Calculated properties

tetragonal Ti<sub>2</sub>NbFe<sub>2</sub>NiAs<sub>3</sub> (I-4m2); HSE06; computed minimum direct band gap 1.82 eV
monoclinic Sr<sub>2</sub>Bi<sub>2</sub>MgTi<sub>3</sub>O<sub>12</sub> (C2); r2SCAN; computed minimum direct band gap 3.06 eV
tetragonal Ga<sub>8</sub>Sn<sub>3</sub>Te<sub>17</sub> (P4); HSE06; computed minimum direct band gap 1.30 eV; computed E<sub>g</sub>^SOC 1.05 eV
monoclinic In<sub>4</sub>Ge(PF<sub>6</sub>)<sub>4</sub>Cl<sub>2</sub> (C2); HSE06; computed minimum direct band gap 5.20 eV
rhombohedral Sr<sub>2</sub>Hf<sub>7</sub>O<sub>16</sub> (R-3); r2SCAN; computed minimum direct band gap 5.28 eV
hexagonal AuVS<sub>2</sub> (P6<sub>3</sub>/mmc); HSE06; computed minimum direct band gap 0.34 eV
cubic (SF<sub>3</sub>)(BF<sub>4</sub>) (trifluorosulfonium tetrafluoroborate) (I23); HSE06; computed minimum direct band gap 7.87 eV
orthorhombic CdGa<sub>2</sub>SiN<sub>4</sub> (Pmn2<sub>1</sub>); HSE06; computed minimum direct band gap 3.56 eV; computed E<sub>g</sub>^SOC 3.25 eV
CuAlGeSiAs4 (I-4); HSE06; computed minimum direct band gap 1.19 eV; signed distance to the hull of all other phases (positive above) -2 meV atom⁻¹
AlTa3O6 (P6322); HSE06; computed minimum direct band gap 2.65 eV
cubic LiMgP<sub>7</sub> (P2<sub>1</sub>3); r2SCAN+rVV10; computed minimum direct band gap 1.92 eV
rhombohedral Ca<sub>7</sub>(CN<sub>2</sub>)<sub>3</sub>F<sub>8</sub> (R-3m); r2SCANh; computed minimum direct band gap 4.71 eV; D<sub>calc</sub> 2.73 g/cm3; signed distance to the hull of all other phases (positive above) 7 meV atom⁻¹